First-principles data

Compound & Theory & Remark & Step-down hop rate per path at 25 °C [s⁻¹] & Step-down hop rate per path at 100 °C [s⁻¹] & Step-down hop rate per path at 250 °C [s⁻¹] & Step-down hop rate per path at 400 °C [s⁻¹] \\
\hline
isolated Cu adatom at the A step of stepped Ru(0001) (square microfacet) & transition-state theory on r2SCAN+rVV10 with PBEsol's prefactor & this method missed its lab check on barriers; the slab's magnetism may be an artefact & 33000 & 1.2e+06 & 7e+07 & 6.8e+08 \\